Computed values

* K₂AgCl₃F [Immm]: r2SCAN+rVV10 bandwidth of hyperbolic dispersion 1.11 eV, average interband ε₂ between 800 and 2500 nm 4.5
* Ca₂CuIrO₆ [P1̄]: r²SCAN G 46.0 GPa, E-modulus 123 GPa, Poisson ratio 0.33, volumetric mass density 6.17 g cm⁻³, K 109 GPa, universal anisotropy factor AU 2.0
* TaPd₉In₂ [P4/mmm]: r²SCAN atomic volume 15.7 Å3/atom
* Fr3NpF7 [Cm]: r2SCAN shifted to the HSE06 gap zero-frequency electronic refractive index 1.50, clamped-ion dielectric permittivity ε(∞) 2.24, refractive index at a wavelength of 589 nm 1.51, long-wavelength birefringence 0.009, 589 nm birefringence 0.009, Vd 80
* Sc₈OS₃ [R3̄m]: r²SCAN D(EF) 0.65 per eV per atom
* TlInCr₂O₈ [C2/m]: r2SCAN shifted to the HSE06 gap 589 nm index of refraction with vibration direction approximately normal to (100) 2.11, real part of the refractive index for E ∥ b at 589 nm 2.19, principal refractive index at 589 nm (axis inclined 5° to c) 2.21
* Ga₂Nb₃S₆ [R32]: r2SCAN+rVV10 (remark: metallic, and in good metals electrons carry most of the heat) B/G ratio 1.34, longitudinal acoustic velocity 4.13 km/s, transverse sound velocity 2.53 km/s, average sound speed v_avg 2.79 km/s, Debye temperature 303 K, minimum lattice contribution to the thermal conductivity 0.68 W/mK
* Au₃In₂Sn₂ [C2/m]: r²SCAN second-order elastic constant C44 11.0 GPa, second-order elastic constant C55 24.4 GPa, second-order elastic constant C66 13.3 GPa, second-order elastic constant C15 -0.2 GPa, second-order elastic constant C25 11.2 GPa, second-order elastic constant C35 -13.3 GPa